| Crystal | Symmetry | Case | Method | Remark | Result |
|---|---|---|---|---|---|
| Mo | Im-3m | B-C pair (interstitial B and interstitial C), supercell with 108 lattice sites | PBEsol on rescaled r2SCAN geometries | not checked against measurements; the interaction reaches far, so further shells and periodic images may matter; only an order of magnitude, with no vibrational entropy | log₁₀ K_pair at 100 °C (dilute-limit equilibrium ratio of pair concentration to the product of isolated-solute concentrations, all per host atom) 6.1; log₁₀ K_pair at 400 °C (dilute-limit equilibrium ratio of pair concentration to the product of isolated-solute concentrations, all per host atom) 3.6 |
| a-Al2O3/a-SiO2 stack | - | O atom (bonded to 3 Al at 1.80 to 2.09 Å; 3.9 Å from the defect's centre; 2.7 Å into the amorphous Al2O3 from the interface) at interstitial H (charge +1; 0.1 Å into the amorphous Al2O3 from the interface) in a stack | PBEsol ΔSCF on HSE06 geometries | atoms' shifts narrowly missed their lab check; one small model of the interface; includes a wider rearrangement of the stack | change in the same atom's O 1s binding energy on introducing the defect 1.29 eV; O 1s ΔBE, initial-state part (with defect minus without, same atom) 1.35 eV; final-state term of ΔE_B(O 1s) relative to the same atom in the defect-free model -0.06 eV |
| clean, distorted cubic TaN(100) surface | - | Si atom (in ClSi; bonded to Cl, and to 2 N of the surface) of reacted SiCl2 (split into ClSi (on N and Ta) and Cl (on Ta)), surface coverage 0.65 nm⁻² | r2SCAN ΔSCF on r2SCAN+rVV10 geometries | not checked against measurements; the thin slab distorts; the surface is metastable, as it has a lower form; includes a rearrangement of the slab; the slab is probably too thin, so it may be 0.4 eV off; other products may be lower | work-function-corrected Si 2p3/2 binding energy shift vs. Si with 2 bonded Cl neighbours in SiCl2 vapour (Φ of the adsorbate-free surface added) -5.43 eV; silicon 2p3/2 chemical shift (initial-state part, relative to silicon bonded to 2 Cl in SiCl2 vapour, after adding the work function of the surface without adsorbates) -2.06 eV; final-state (FS) term of the Si 2p3/2 CLS (ref. Si bound to 2 Cl in SiCl2 gas, adsorbate-free surface WF added) -3.37 eV |
| titanium-doped Hf0.75Zr0.25O2 in the polar Pca2_1 phase, Ti on 3.12% of cation sites | - | cell and ions relaxed to zero stress, single Hf23Zr8TiO64 SQS cell | r2SCAN+rVV10 | - | direction-averaged clamped-strain static permittivity 23.0; clamped static relative permittivity along a (long axis) 20.3; clamped static relative permittivity along b 25.1; clamped static relative permittivity along the polar axis c 23.7 |
| gaseous AlCpCl | - | name: chloro(cyclopentadienyl)aluminium | G0W0@ωB97X-D3(BJ)//ωB97X-D3(BJ) | not checked against measurements | negative of the energy of occupied level 13 relative to vacuum, counted from the highest, degenerate levels grouped 24.0 eV; negative of the energy of occupied level 14 relative to vacuum, counted from the highest, degenerate levels grouped 27.9 eV |
| zinc-blende InP | F-43m | Pt on In's site, charge +1, spin 1, about Cs symmetry, nucleus: In with 4 P at 2.55 to 2.59 Å, 4.18 Å from the atom with the most spin, mean of 2 alike | DFT-HSE06 | the ground state is unsure | Voronoi spin population of the atom 0.023 electrons; atomic s spin population ρ_s (PAW sphere) 0.002 electrons; spin-up minus spin-down p occupation in the atom's PAW sphere 0.017 electrons; d-projected spin magnetization within the atom's PAW sphere 0.008 electrons |
| amorphous-phase HfSiO4 | - | reaction Si-O + HCl → Si-Cl + H-O of one molecule with one Si-O bond, site selected as typical, Si–O distance 1.62 Å, first shell of 4 O for the attacked Si and 2 Si for the leaving O, Si–O–Si = 138° | rev-vdW-DF2 on r2SCAN+rVV10 geometries | barely checked against measurements; a learned potential made the glass; other bonds change too; probably about 0.2 eV too low, to judge by coupled cluster on molecules; the search is unsure in glasses with a metal; the attacked bond doesn't fully break | energy of the activated complex relative to the free gas and the bare glass 1.83 eV |
| bare Ir(111) substrate | - | ordered monolayer of the carboxylic acid C12H25NO2 (R-COOH → RCOO* + ½ H2, R = 11-aminoundecyl), packing density 4.49 molecules/nm², 2 per supercell | rev-vdW-DF2 | this kind of calculation missed its lab check; such changes were mostly too negative | work function difference (coated minus uncoated) -2.36 eV |
| A-type La2O3 | - | defect pair of an Al-for-La substitution and a Sr-for-La substitution (AlLa–SrLa), charge 0, spin 1/2, about C1 symmetry, nucleus: O with 5 La at 2.63 to 2.79 Å and 3 O at 2.74 to 2.98 Å, with the most spin | r2SCAN on HSE06 geometries | a lower, rearranged state exists; in a test radical the isotropic part was over 25% off the all-electron value | isotropic hyperfine interaction with the oxygen-17 nucleus -88.8 MHz; A_dip(¹⁷O) (A∥ = A_iso + 2A_dip) -110 MHz |
| H-precovered (19.2 nm⁻²), Al-terminated θ-CuAl2(001) with adsorbed HCl | - | A = 1.46 nm² | rev-vdW-DF2 | - | net QTAIM charge on the adsorbate -0.03 e; Δφ on adsorption 0.25 eV; upper end of the adsorbate's harmonic vibrational spectrum 2681 1/cm |
| (0001)-oriented α-Al2O3 with a hydroxylated surface, 15.3 bridge-bonded OH per nm² | - | reaction O-H* + Ga2Cl6 → O-Ga2Cl5* + HCl (first ligand exchange), surface supercell of 1.37 nm² | ωB97M-V//r2SCAN+rVV10 | r2SCAN+rVV10 missed its lab check on barriers; a barrierless path may exist; a higher saddle may lie on the way; other bonds change too; the path ends above the lowest product, and the step's own rise may be far lower | maximum uphill energy along the full pathway through desorption, from any state to any later one 1.40 eV |
| amorphous In-Ga-Zn-O (In:Ga:Zn = 1:3:2) | - | O atom (of those within 4 Å) whose 1s level changes most at an O vacancy (charge 0) | LAK with a full core hole on r2SCAN geometries | such values missed their lab check; a learned potential made the glass; some sites include a lasting rearrangement of the glass | shift of the O K-edge absorption onset relative to the same atom without the defect, mean over the 4 sites bonded to 1 In, 2 Ga and 1 Zn -0.50 eV; shift of the O K-edge absorption onset relative to the same atom without the defect, mean over the 3 sites bonded to 1 In, 1 Ga and 1 Zn -0.15 eV; O K-edge absorption centroid shift relative to the same atom without the defect, averaged over 32 sites 0.01 eV; O K-edge absorption centroid shift relative to the same atom without the defect, minimum over 32 sites -0.42 eV; shift in the centre of gravity of the O K-edge absorption with respect to the same atom in the absence of the defect, maximum across 32 sites 0.48 eV |
| the reaction Al(CH3)3* + ZrBr4* → Al(CH3)3Br* + ZrBr3* on Al-terminated D023-ZrAl3(110) | - | - | rev-vdW-DF2 | this method missed its lab check; close to its periodic image, so may depend on the cell's size | activation energy relative to the separately adsorbed reactants 1.60 eV |
| reaction Ru(Me-amd)2(CO)2* → Ru(Me-amd)2(CO)* + CO* on Ru(10-15) precovered with 5.9 CO per nm² | - | 1.69 nm² cell, Me-amd: N,N'-dimethylacetamidinate | rev-vdW-DF2 | this method missed its lab check on clean surfaces' barriers; the saddle has no imaginary mode on a rigid slab | activation energy (E_a) relative to the adsorbed reactant state 0.50 eV; coverage-induced shift of the transition-state energy from its clean-surface value, both relative to the gas phase 0.53 eV |
| ZnMgSe2 | P-4m2 | C-for-Zn substitution (CZn), alloy with ordered site occupancies | DD-RSH-CAM | - | double donor level (2+/1+) above E_v 1.51 eV; double donor level (2+/1+) below E_c 2.24 eV; donor level (1+/0) above E_v 2.22 eV; donor level (1+/0) below E_c 1.53 eV; acceptor level (0/1-) above E_v 2.56 eV; acceptor level (0/1-) below E_c 1.19 eV |
| GaN | - | defect pair of a Mn-for-Ga substitution and a Zn-for-Ga substitution (MnGa–ZnGa), charge 0, spin 3/2, about Cs symmetry, nucleus: Ga with 4 N at 1.93 to 1.97 Å, 3.17 Å from the atom with the most spin, mean of 2 alike | DFT-HSE06 | the isotropic part lacks core polarization | smallest-magnitude principal value of the ⁶⁹Ga hyperfine tensor 29.2 MHz; gallium-69 hyperfine parameter along the principal axis of second-strongest coupling 29.3 MHz; ⁶⁹Ga A-tensor eigenvalue of largest magnitude 34.6 MHz |
| an O vacancy near the interface of amorphous La2O3 on amorphous SiO2 | - | 3.3 Å into the amorphous SiO2 from interface 2, at a site bonded to 2 Si, Fermi level at the VBM of amorphous La2O3, against O2 molecules | DFT-r2SCAN | one site in one model; not checked against measurements | formation energy, charge state +1 5.20 eV; formation energy, charge state 0 5.22 eV |
| polar orthorhombic (Pca21) Hf0.5Zr0.5O2 with Er on 6.25% of the cation sites and compensating vacancies on 1.56% of the O sites | - | Hf15Zr15Er2O63 SQS (one configuration), (111) film strained biaxially by 0%, collective polarization reversal, o-t-o path | r2SCAN+rVV10 | this method missed its lab check; real films switch at far lower fields | intrinsic coercive field from the maximum slope of the switching path, forward 10.7 MV/cm; intrinsic switching field from the maximum slope of the energy path, backward 9.2 MV/cm |
| unsupported (-101) nanosheet comprising 8 cationic layers of m-Hf0.5Zr0.5O2 (P21/c) | - | interleaved Hf and Zr planes, top and bottom surfaces each with 1 NH3 adsorbed per 35 Å² cell | r2SCAN+rVV10 | not checked against measurements; sensitive to the arrangement of H | IE shift vs. bare film (from bulk E_v, avg. of both faces) -1.08 eV |
| rutile (TiO2) | - | Cu-for-Ti substitution (CuTi), N↑ − N↓ equivalent to 2 μB at q = -1 and 1 μB at q = -2 | DFT-HSE06 | depends on the cell's size; the host also self-traps holes; such barriers missed their lab check, and real ones can be far lower | classical h⁺ capture barrier (CCD curve crossing, q_initial = -2) 0.00 eV; Marcus barrier for hole capture in charge state -2 0.00 eV |
| chlorine loss from adsorbed SiCl2CH3 (SiCl2CH3* → SiClCH3* + Cl*) on the Ni/Si-terminated NiSi(010) slab with bulk axes b < a < c | - | - | harmonic transition-state theory on optB88-vdW//rev-vdW-DF2 | the same calculation in rev-vdW-DF2 missed its lab check on barriers | log10 of the forward rate constant in s⁻¹ at 200 °C 8.8; log10 of the forward rate constant in s⁻¹ at 300 °C 9.5; log10 of the forward rate constant in s⁻¹ at 400 °C 9.9; 300 °C reverse rate constant per site at unit coverages, log10(k/s⁻¹) 4.7 |
| bare WC(0001), ending in W | - | ordered monolayer of the carboxylic acid C9H18O2 (R-COOH → RCOO* + ½ H2, R = octyl), 4.55 molecules per nm², 1 per cell | BEEF-vdW on rev-vdW-DF2 geometries | this kind of calculation missed its lab check; such changes were mostly too negative; a carboxylate has bent over, and binds through its carbon too | work function difference (coated minus uncoated) -0.49 eV |
| ionization of [Cr(C3H3O4)(H2O)4]²⁺ in water to H⁺ and the conjugate base [Cr(C3H2O4)(H2O)4]⁺ | - | ligand, in any protonation state: malonate | ωB97M-V/SMD//B3LYP-D4 with no outer waters and a literature proton hydration energy | this method missed its lab check; the method's mean absolute error on like measurements is 4.1 log units | negative base-10 logarithm of the acid dissociation constant at 25 °C -7.4; standard Gibbs free energy of reaction at 25 °C -42.1 kJ mol⁻¹ |
| amorphous Ga-Zn oxide (Ga:Zn = 1:1) | - | Ga atom (bonded to 4 O; 3.82 Å from the defect) at interstitial H (charge -1; as a hydroxyl; nearest metals Zn at 2.4 Å, Ga at 2.5 Å, Ga at 2.6 Å, Zn at 2.7 Å and Ga at 3.0 Å) | LAK on r2SCAN geometries | such values missed their lab check; a learned potential made the glass; metals trap two of the electrons; includes a lasting rearrangement of the glass | ⁷¹Ga quadrupolar coupling constant C_Q 13.9 MHz |